DFT results

DFT (r2SCAN) gives a Ga atom (bonded to 4 O at 1.82 to 1.85 Å) in a-In–Ga–Zn–O with cation ratio In:Ga:Zn = 2:1:3 (non-defective cell, melt-quench realization 2) (remark: such values missed their lab check; a learned potential made the glass; the sign means little, as η is near 1) a C_Q (e²qQ/h) of ⁷¹Ga of -7.6 MHz and a η (EFG) of 0.97. LAK on r²SCAN geometries predicts that a Ga atom (bonded to 5 O; 3.17 Å from the defect) at interstitial H (charge -1; as H on metal; nearest metals Ga at 1.6 Å, In at 1.9 Å, Ga at 2.7 Å, Zn at 3.1 Å and Ga at 3.2 Å) in amorphous In-Ga-Zn oxide (In:Ga:Zn = 2:2:1) (remark: such values missed their lab check; a learned potential made the glass; usually not the lowest form at this charge) has a C_Q (e²qQ/h) of ⁷¹Ga of 15.1 MHz. HSE06 on r²SCAN geometries gives a Ga atom (bonded to 4 O; 2.53 Å from the defect) at an O vacancy holding one H (charge -1; as H on metal; the missing O was bonded to 2 Ga and 1 Zn; nearest metals Ga at 1.4 Å, Ga at 1.4 Å, Zn at 1.9 Å, Ga at 3.8 Å and In at 3.8 Å) in low-density amorphous InGaZnO4 (5.24 g/cm³) (remark: such values missed their lab check; a learned potential made the glass; metals trap two of the electrons, and in HSE06 such forms are almost never as stable as charge +1) a C_Q (e²qQ/h) of ⁷¹Ga of -16.1 MHz. HSE06 on r²SCAN geometries gives a Ga atom (bonded to 5 O; 3.75 Å from the defect) at an O vacancy (charge 0; the missing O was bonded to 1 In and 2 Ga; nearest metals In at 1.6 Å, Ga at 1.7 Å, Ga at 2.1 Å, Ga at 3.5 Å and Ga at 3.7 Å) in a-In–Ga–Zn–O with cation ratio In:Ga:Zn = 1:2:1 (remark: such values missed their lab check; a learned potential made the glass) a C_Q (e²qQ/h) of ⁷¹Ga of 15.4 MHz. DFT (r2SCAN) gives a Ga atom (bonded to 4 O and 1 H; to 5 O without the defect; 1.85 Å from the defect) at an O vacancy holding two H (charge +2; as one H on metal and a hydroxyl; the missing O was bonded to 4 Ga; nearest metals Ga at 1.8 Å, Ga at 2.0 Å, Ga at 2.2 Å, Ga at 2.2 Å and Ga at 3.3 Å) in amorphous indium gallium oxide with an atomic In:Ga ratio of 1:2 (remark: such values missed their lab check; a learned potential made the glass) a C_Q (e²qQ/h) of ⁷¹Ga of -16.6 MHz and a η (EFG) of 0.73. HSE06 on r²SCAN geometries predicts that a Ga atom (bonded to 5 O; to 6 O without the defect; 3.85 Å from the defect) at interstitial H (charge -1; as a hydroxyl; nearest metals Zn at 2.4 Å, In at 2.7 Å, Ga at 2.7 Å, Zn at 2.7 Å and In at 2.8 Å) in a-In–Ga–Zn–O with cation ratio In:Ga:Zn = 1:3:2 (remark: such values missed their lab check; a learned potential made the glass; metals trap two of the electrons, and in HSE06 such forms are almost never as stable as charge +1; includes a lasting rearrangement of the glass) has a C_Q (e²qQ/h) of ⁷¹Ga of 22.9 MHz. r²SCAN with semicore states gives a Ga atom (bonded to 4 O at 1.85 to 1.87 Å) in non-crystalline Ga2O3 (non-defective cell, melt-quench realization 1) (remark: such values missed their lab check; a learned potential made the glass; the sign means little, as η is near 1) a C_Q (e²qQ/h) of ⁷¹Ga of 21.5 MHz. DFT (r2SCAN) predicts that a Ga atom (bonded to 4 O; 3.18 Å from the defect) at interstitial H (charge +1; as a hydroxyl; nearest metals Zn at 2.5 Å, In at 2.6 Å, In at 2.7 Å, In at 3.1 Å and Ga at 3.2 Å) in amorphous In-Ga-Zn oxide (In:Ga:Zn = 5:1:6) (remark: such values missed their lab check; a learned potential made the glass) has a C_Q (e²qQ/h) of ⁷¹Ga of 15.2 MHz and a η (EFG) of 0.33. HSE06 on r²SCAN geometries gives a Ga atom (bonded to 4 O; to 5 O without the defect; 3.45 Å from the defect) at interstitial H (charge -1; as a hydroxyl; nearest metals Ga at 2.4 Å, Zn at 2.6 Å, Zn at 2.8 Å, In at 2.9 Å and Ga at 3.0 Å) in a-In–Ga–Zn–O with cation ratio In:Ga:Zn = 4:2:3 (remark: such values missed their lab check; a learned potential made the glass; metals trap two of the electrons, and in HSE06 such forms are almost never as stable as charge +1) a C_Q (e²qQ/h) of ⁷¹Ga of -17.1 MHz. LAK on r²SCAN geometries gives a Ga atom (bonded to 4 O; 3.73 Å from the defect) at interstitial H (charge -1; as H on metal; nearest metals Zn at 1.6 Å, Ga at 2.2 Å, Ga at 2.4 Å, Ga at 2.9 Å and Ga at 3.0 Å) in amorphous gallium zinc oxide with an atomic Ga:Zn ratio of 1:1 (remark: such values missed their lab check; a learned potential made the glass; usually not the lowest form at this charge; the sign means little, as η is near 1) a C_Q (e²qQ/h) of ⁷¹Ga of 13.9 MHz. HSE06 on r²SCAN geometries predicts that a Ga atom (bonded to 4 O; 3.35 Å from the defect) at an O vacancy (charge +2; the missing O was bonded to 1 In and 2 Ga; nearest metals Ga at 2.6 Å, In at 2.7 Å, Ga at 3.1 Å, Ga at 3.3 Å and Zn at 3.4 Å) in amorphous In-Ga-Zn oxide (In:Ga:Zn = 1:4:1) (remark: such values missed their lab check; a learned potential made the glass; includes a lasting rearrangement of the glass) has a C_Q (e²qQ/h) of ⁷¹Ga of -10.7 MHz. DFT (r2SCAN) gives a Ga atom (bonded to 4 O; 2.92 Å from the defect) at an O vacancy holding one H (charge +1; as H on metal; the missing O was bonded to 3 Ga; nearest metals Ga at 2.0 Å, Ga at 2.2 Å, Ga at 2.7 Å, Ga at 3.0 Å and Ga at 3.3 Å) in amorphous indium gallium oxide with an atomic In:Ga ratio of 1:5 (remark: such values missed their lab check; a learned potential made the glass; includes a lasting rearrangement of the glass) a C_Q (e²qQ/h) of ⁷¹Ga of 15.0 MHz and a η (EFG) of 0.72. r²SCAN with semicore states gives a Ga atom (bonded to 5 O at 1.84 to 2.20 Å) in a-In–Ga–Zn–O with cation ratio In:Ga:Zn = 3:1:1 (non-defective cell, melt-quench realization 2) (remark: such values missed their lab check; a learned potential made the glass) a C_Q (e²qQ/h) of ⁷¹Ga of 13.6 MHz. LAK on r²SCAN geometries gives a Ga atom (bonded to 4 O; to 5 O without the defect; 2.14 Å from the defect) at an O vacancy holding one H (charge +1; as H on metal; the missing O was bonded to 2 In and 2 Ga; nearest metals Ga at 2.1 Å, In at 2.2 Å, In at 2.2 Å, Ga at 2.4 Å and In at 3.5 Å) in a-In–Ga–Zn–O with cation ratio In:Ga:Zn = 3:2:1 (remark: such values missed their lab check; a learned potential made the glass) a C_Q (e²qQ/h) of ⁷¹Ga of 9.7 MHz. DFT (r2SCAN) gives a Ga atom (bonded to 4 O; 3.49 Å from the defect) at an O vacancy holding two H (charge 0; as two H on metals; the missing O was bonded to 4 In; nearest metals In at 1.9 Å, In at 2.4 Å, In at 2.6 Å, In at 3.5 Å and In at 3.6 Å) in a-In–Ga–Zn–O with cation ratio In:Ga:Zn = 2:1:1 (remark: such values missed their lab check; a learned potential made the glass; includes a lasting rearrangement of the glass) a C_Q (e²qQ/h) of ⁷¹Ga of -12.7 MHz and a η (EFG) of 0.82. HSE06 on r²SCAN geometries gives a Ga atom (bonded to 4 O; 3.56 Å from the defect) at an O vacancy (charge +2; the missing O was bonded to 1 In, 1 Ga and 1 Zn; nearest metals Ga at 1.9 Å, In at 2.1 Å, Zn at 2.3 Å, Zn at 3.2 Å and Zn at 3.3 Å) in a-In–Ga–Zn–O with cation ratio In:Ga:Zn = 1:1:4 (remark: such values missed their lab check; a learned potential made the glass; includes a lasting rearrangement of the glass; the sign means little, as η is near 1) a C_Q (e²qQ/h) of ⁷¹Ga of 17.4 MHz. r²SCAN with semicore states gives a Ga atom (bonded to 4 O at 1.79 to 1.93 Å) in a-In–Ga–Zn–O with cation ratio In:Ga:Zn = 1:3:6 (non-defective cell, melt-quench realization 1) (remark: such values missed their lab check; a learned potential made the glass) a C_Q (e²qQ/h) of ⁷¹Ga of 23.5 MHz. HSE06 on r²SCAN geometries predicts that a Ga atom (bonded to 4 O; 3.08 Å from the defect) at an O vacancy (charge 0; the missing O was bonded to 1 Ga and 2 Zn; nearest metals Ga at 1.5 Å, Zn at 1.6 Å, Zn at 2.0 Å, Ga at 3.1 Å and Zn at 3.6 Å) in amorphous Ga-Zn oxide (Ga:Zn = 1:2) (remark: such values missed their lab check; a learned potential made the glass) has a C_Q (e²qQ/h) of ⁷¹Ga of 11.2 MHz. HSE06 on r²SCAN geometries gives a Ga atom (bonded to 4 O; 3.13 Å from the defect) at interstitial H (charge -1; as H on metal; nearest metals Ga at 1.6 Å, Zn at 2.0 Å, Zn at 2.8 Å, Zn at 2.9 Å and Zn at 3.1 Å) in amorphous gallium zinc oxide with an atomic Ga:Zn ratio of 1:5 (remark: such values missed their lab check; a learned potential made the glass; usually not the lowest form at this charge; includes a lasting rearrangement of the glass) a C_Q (e²qQ/h) of ⁷¹Ga of -20.0 MHz. DFT (r2SCAN) predicts that a Ga atom (bonded to 5 O; to 4 O without the defect; 3.87 Å from the defect) at interstitial H (charge -1; as H on metal; nearest metals In at 1.8 Å, In at 1.9 Å, Ga at 2.8 Å, Ga at 3.0 Å and Ga at 3.7 Å) in amorphous indium gallium oxide with an atomic In:Ga ratio of 3:1 (remark: such values missed their lab check; a learned potential made the glass; usually not the lowest form at this charge) has a C_Q (e²qQ/h) of ⁷¹Ga of -17.5 MHz and a η (EFG) of 0.59. HSE06 on r²SCAN geometries predicts that a Ga atom (neighbours O at 1.79, 1.84 and 1.85 Å; H at 1.60 Å; nearest metal Ga at 2.83 Å; 1.6 Å from the defect) at interstitial H (charge -1; as H on metal; nearest metals Ga at 1.6 Å, Zn at 1.8 Å, Ga at 2.9 Å, Ga at 3.2 Å and Zn at 3.2 Å) in amorphous gallium zinc oxide with an atomic Ga:Zn ratio of 2:1 (remark: such values missed their lab check; a learned potential made the glass; usually not the lowest form at this charge; includes a lasting rearrangement of the glass) has a C_Q (e²qQ/h) of ⁷¹Ga of -10.1 MHz and a η (EFG) of 0.54. HSE06 on r²SCAN geometries predicts that a Ga atom (bonded to 5 O; 3.27 Å from the defect) at interstitial H (charge -1; as a hydroxyl; nearest metals In at 2.4 Å, In at 2.5 Å, In at 2.6 Å, Ga at 2.8 Å and In at 3.1 Å) in amorphous indium gallium oxide with an atomic In:Ga ratio of 2:1 (remark: such values missed their lab check; a learned potential made the glass; the structure isn't a minimum in HSE06; it may ionize in a larger cell; metals trap two of the electrons, and in HSE06 such forms are almost never as stable as charge +1) has a C_Q (e²qQ/h) of ⁷¹Ga of 26.5 MHz. HSE06 on r²SCAN geometries predicts that a Ga atom (bonded to 5 O; 3.51 Å from the defect) at an O vacancy holding one H (charge +1; as H on metal; the missing O was bonded to 3 Ga; nearest metals Ga at 1.8 Å, Ga at 2.2 Å, Ga at 2.4 Å, Ga at 3.3 Å and Ga at 3.5 Å) in amorphous gallium zinc oxide with an atomic Ga:Zn ratio of 5:1 (remark: such values missed their lab check; a learned potential made the glass; the sign means little, as η is near 1) has a C_Q (e²qQ/h) of ⁷¹Ga of -8.6 MHz. LAK on r²SCAN geometries predicts that a Ga atom (bonded to 5 O at 1.80 to 1.99 Å) in a-In–Ga–Zn–O with cation ratio In:Ga:Zn = 3:1:2 (non-defective cell, melt-quench realization 6) (remark: such values missed their lab check; a learned potential made the glass) has a C_Q (e²qQ/h) of ⁷¹Ga of -6.5 MHz.